{"formula": "Zr3Ti2Si3", "sg": "Pnma, #62", "case": "(021) surface", "xc": "r²SCAN", "work function [eV]": 3.91}
{"formula": "LaWB4", "sg": "Cmmm, #65", "case": "(010) surface", "xc": "r2SCAN+rVV10", "work function [eV]": 2.48}